We ran PBEsol on indium at the aluminum position in CuGaAl4O8 [F-43m, cubic] (1 in every 8 substituted) and found that its D(E) averaged from about 0.4 eV below to about 0.4 eV above E_F is 0.057 states/eV per atom.

When a neutral arsenic vacancy defect in SrAg4AsSb [R3m, rhombohedral] (supercell size: 28 atoms) is calculated with PBEsol, the D(E) averaged from about 0.4 eV below to about 0.4 eV above E_F is 0.247 states/eV per atom.

We ran r²SCAN on antimony at the tellurium position in Hf2SSe2Te [P3m1, trigonal] (1 in every 4 substituted) (remark: doubtful: the average over energy may be far from the value at the Fermi level itself, and can even change the other way) and found that its D(E) averaged from about 0.4 eV below to about 0.4 eV above E_F is 0.177 states/eV per atom.

We ran PBEsol on the neutral carbon interstitial in TiNbB4 [P6/mmm, hexagonal] (supercell size: 24 atoms) and found that its D(E) averaged from about 0.4 eV below to about 0.4 eV above E_F is 0.246 states/eV per atom.

We ran r²SCAN on a neutral nitrogen self-interstitial in Zr6CN5 [P2/m, monoclinic] (supercell size: 24 atoms) and found that its D(E) averaged from about 0.4 eV below to about 0.4 eV above E_F is 0.251 states/eV per atom.

We ran r²SCAN on Fe7Co4Ni3 [P4/mmm, tetragonal] and found that its D(E) averaged from about 0.4 eV below to about 0.4 eV above E_F is 0.786 states/eV per atom, its spin polarisation of the electronic states near the Fermi level is -66.61 % and its largest on-site spin moment is 3.047 μ_B.

When nitrogen at the boron position in Sc3BIn [R-3m, rhombohedral] (1 in every 7 substituted) is calculated with PBE (remark: doubtful), the D(E) averaged from about 0.4 eV below to about 0.4 eV above E_F is 0.714 states/eV per atom.

We ran LDA on a neutral N-on-Zn antisite in Mg3ZnN [R-3m] (40-atom cell) (remark: doubtful) and found that its D(E) averaged from about 0.4 eV below to about 0.4 eV above E_F is 0.301 states/eV per atom.

We ran r2SCAN+D3(BJ) on bismuth at the tellurium position (next to 3 Pt) in HfPtSe2Te2 [P3m1, trigonal] (1 in every 8 substituted) and found that its D(E) averaged from about 0.4 eV below to about 0.4 eV above E_F is 0.286 states/eV per atom.

When Fe substituting for Co in CoNi3O4 [Cmmm] (1 in 4) is calculated with PBE, the D(E) averaged from about 0.4 eV below to about 0.4 eV above E_F is 0.757 states/eV per atom, the spin polarisation of the electronic states near the Fermi level is -53.51 %, the total magnetization of the cell is 36.09 μ_B and the largest on-site spin moment is 3.663 μ_B.

When ordered Mo0.25W0.75Te2 [Pm, monoclinic] is calculated with rev-vdW-DF2, the D(E) averaged from about 0.4 eV below to about 0.4 eV above E_F is 0.296 states/eV per atom.

When alpha-NiS(11-20) surface (slab thickness = 8.5 Å) is calculated with PBEsol, the D(E) averaged from about 0.4 eV below to about 0.4 eV above E_F is 0.761 states/eV per atom.

We ran PBE+SOC on CsCl-type RuSi (remark: doubtful) and found that its D(E) averaged from about 0.4 eV below to about 0.4 eV above E_F is 0.152 states/eV per atom.

We ran LAK on the neutral hydrogen interstitial in RuPdSi4 [R-3m, rhombohedral] (supercell size: 24 atoms) and found that its D(E) averaged from about 0.4 eV below to about 0.4 eV above E_F is 0.246 states/eV per atom.

When chlorine at the oxygen position (next to 1 Ir and 2 Nb) in Ir2NbVO8 [Pmmm, orthorhombic] (1 in every 16 substituted) is calculated with PBEsol, the D(E) averaged from about 0.4 eV below to about 0.4 eV above E_F is 0.442 states/eV per atom, the spin polarisation of the electronic states near the Fermi level is 26.78 %, the total magnetization of the cell is 1.239 μ_B and the largest on-site spin moment is 0.658 μ_B.

We ran r2SCAN+SOC on ZrW3Te8 [Pm] and found that its D(E) averaged from about 0.4 eV below to about 0.4 eV above E_F is 0.430 states/eV per atom.

When W substituting for Ti in TiCoNiAl [P4mm] (12.5% W) is calculated with optB88-vdW, the D(E) averaged from about 0.4 eV below to about 0.4 eV above E_F is 0.855 states/eV per atom.

We ran r²SCAN on hafnium at the tantalum position in TaNb2N3 [Amm2, orthorhombic] (1 in every 5 substituted) and found that its D(E) averaged from about 0.4 eV below to about 0.4 eV above E_F is 0.224 states/eV per atom.

When Cr3Ir [Pm-3n] is calculated with LDA, the D(E) averaged from about 0.4 eV below to about 0.4 eV above E_F is 1.383 states/eV per atom.

We ran AM05 on Al (remark: doubtful) and found that its D(E) averaged from about 0.4 eV below to about 0.4 eV above E_F is 0.425 states/eV per atom.

When a sheet of TaS2 is calculated with revPBE (remark: doubtful), the D(E) averaged from about 0.4 eV below to about 0.4 eV above E_F is 0.606 states/eV per atom.

We ran optB88-vdW on Hf5ZrC6 [C2/m, monoclinic] and found that its D(E) averaged from about 0.4 eV below to about 0.4 eV above E_F is 0.143 states/eV per atom.

When sulfur at the chlorine position in a sheet of VOCl (doped with 25% sulfur) is calculated with PBEsol, the D(E) averaged from about 0.4 eV below to about 0.4 eV above E_F is 0.666 states/eV per atom, the spin polarisation of the electronic states near the Fermi level is 90.16 %, the total magnetization of the cell is 7 μ_B and the largest on-site spin moment is 1.760 μ_B.

When a neutral Si-on-C antisite (site 3 of 3) in Si2CGe [Cm] (36-atom cell) is calculated with PBE+D3(BJ), the D(E) averaged from about 0.4 eV below to about 0.4 eV above E_F is 0.116 states/eV per atom.

We ran rSCAN on a neutral germanium self-interstitial in ordered Sn0.25Si0.25Ge0.5 [R3m, rhombohedral] (supercell size: 28 atoms) and found that its D(E) averaged from about 0.4 eV below to about 0.4 eV above E_F is 0.126 states/eV per atom.

We ran r²SCAN on Pt3Zn3Al2 [Pm, monoclinic] and found that its D(E) averaged from about 0.4 eV below to about 0.4 eV above E_F is 0.275 states/eV per atom.

We ran r²SCAN on copper at the nickel position in ullmannite NiSbS (1 in every 8 substituted) and found that its D(E) averaged from about 0.4 eV below to about 0.4 eV above E_F is 0.385 states/eV per atom.

We ran PW91 on a neutral Ta vacancy in TaNbC2 [P-3m1] (32-atom cell) and found that its D(E) averaged from about 0.4 eV below to about 0.4 eV above E_F is 0.321 states/eV per atom.

When NbMoSe4 [P-6m2, hexagonal] is calculated with PBE, the D(E) averaged from about 0.4 eV below to about 0.4 eV above E_F is 0.391 states/eV per atom.

We ran PBE+D3(BJ) on Be [P63/mmc] and found that its D(E) averaged from about 0.4 eV below to about 0.4 eV above E_F is 0.067 states/eV per atom.

We ran PBE on tantalum at the titanium position in FeB-type TiSi (doped with 6.25% tantalum) (remark: doubtful: the average over energy may be far from the value at the Fermi level itself, and can even change the other way) and found that its D(E) averaged from about 0.4 eV below to about 0.4 eV above E_F is 0.417 states/eV per atom.

When PtSeTe [P3m1, trigonal] is calculated with PBE (remark: doubtful), the D(E) averaged from about 0.4 eV below to about 0.4 eV above E_F is 0.323 states/eV per atom.